Simulation summary

amorphous gallium zinc oxide (Ga:Zn = 2:1 in atomic ratio) with interstitial hydrogen, 168-atom sample no. 3 | HSE06 + transition-state theory with r2SCAN prefactors (remark: a learned potential made the glass; the activation energy is too high, to judge by measurements) | log10 of the defect's diffusivity in cm²/s (charge +1, at 100 °C) -19.0 | log10 of the defect's diffusivity in cm²/s (charge +1, at 200 °C) -15.4 | log10 of the defect's diffusivity in cm²/s (charge +1, at 300 °C) -13.0 | log10 of the defect's diffusivity in cm²/s (charge +1, at 400 °C) -11.3
oxygen vacancy in amorphous In–Ga–Zn–O (In:Ga:Zn = 2:3:1), mean over samples | HISS + transition-state theory with r2SCAN prefactors (remark: a learned potential made the glass; not checked against measurements) | log10 of the defect's diffusivity in cm²/s (at 100 °C, Fermi level at the conduction band minimum, with trapping at charge 0) -27.0 | log10 of the defect's diffusivity in cm²/s (at 200 °C, Fermi level at the conduction band minimum, with trapping at charge 0) -21.4 | log10 of the defect's diffusivity in cm²/s (at 300 °C, Fermi level at the conduction band minimum, with trapping at charge 0) -17.8 | log10 of the defect's diffusivity in cm²/s (at 400 °C, Fermi level at the conduction band minimum, with trapping at charge 0) -15.2